[r²SCAN] tetragonal Ta8CuAuAlGa (P422, No. 89): lattice constant a = 6.343 Å, lattice constant c = 5.077 Å, density = 14.67 g/cm³, mean distance to the nearest neighbour = 2.617 Å, mean distance from Ga to its 10 nearest neighbours = 2.697 Å, mean distance from Al to its 10 nearest neighbours = 2.664 Å